Computed values

hexagonal cobalt monosilicide (P6_3/mmc) was studied in GFN1-xTB (tight binding), where its ΔE relative to P213 equals -4.14 meV/atom.

hexagonal iron monosilicide (P6/mmm) was studied in DFT (PBEsol) (remark: doubtful: it includes the strain energy of another functional's geometry), where its ΔE relative to P213 equals 242.0 meV/atom.

fluorite-type silicon(IV) oxide was studied in PBE+D3(BJ), where its ΔE relative to P213 equals 1060 meV/atom.